Computed values

Q: What does evGW0 give for RbInH2 in Cmcm?
A: The calculated band-gap energy is 2.12 eV.

Task: estimate the G0W0 with spin-orbit coupling result for Zn₂TeSe in No. 115.
Answer: calculated band-gap energy 2.06 eV
As measured, ZnSe0.5Te0.5 (alloy, F-43m) has a band gap of 2.12 eV.

Q: What does DFT (r2SCAN) give for intermetallic MnIr₂Al₄ in No. 166?
A: The calculated band-gap energy is 0.00 eV.

Q: What does hybrid DFT (HSE06) give for CsNdZnTe3 in Cmcm (remark: 4f levels left out)?
A: The calculated band-gap energy is 2.09 eV.

Q: What does hybrid DFT (HSE06) give for CoIn₈Ga₇Sb₁₆ (cobalt indium gallium antimonide) in No. 121?
A: The calculated band-gap energy is 0.00 eV.

Q: What does r²SCANh give for Bi₃InO₆ (bismuth indium oxide) in No. 148 (non-spin-polarized)?
A: The calculated band-gap energy is 3.41 eV.

Q: What does evGW0 give for La₃BeScS₇ (lanthanum beryllium scandium sulfide) in No. 173?
A: The calculated band-gap energy is 2.79 eV.

Task: estimate the DFT (r2SCAN) result for intermetallic La₄CoSn₈ in No. 25.
Answer: calculated band-gap energy 0.00 eV

Task: estimate the r²SCANh result for LaSc₇In₂₄S₄₈ (lanthanum scandium indium sulfide) in No. 146.
Answer: calculated band-gap energy 2.40 eV

Task: estimate the hybrid DFT (HSE06) result for LaZnB5O10 in P21/c.
Answer: calculated band-gap energy 7.18 eV

Q: What does r²SCAN+rVV10 give for zircon-type tantalum borate?
A: The calculated band-gap energy is 4.08 eV.

Q: What does r²SCANh give for MgGa₂SnN₄ (magnesium gallium tin nitride) in No. 7?
A: The calculated band-gap energy is 2.50 eV.

Task: estimate the hybrid DFT (HSE06) result for SiP₂O₇ (silicon pyrophosphate) in No. 176.
Answer: calculated band-gap energy 8.30 eV

Task: estimate the hybrid DFT (HSE06) result for Ca₇PdSn₁₆O₃₂ (calcium palladium tin oxide) in No. 8.
Answer: calculated band-gap energy 1.88 eV

Q: What does DFT (r2SCAN) give for Ca₂Co₃O₈ (calcium cobalt oxide) in No. 166?
A: The calculated band-gap energy is 0.40 eV.

Q: What does hybrid DFT (HSE06) give for Hf8Ti15RuO48 in P1?
A: The calculated band-gap energy is 2.39 eV.